First-principles data

With PBEsol+D3, we obtain for CsRbLi4BiSb (Pmm2) a lowest zone-center optical phonon frequency (negative if imaginary) of 37.62 1/cm.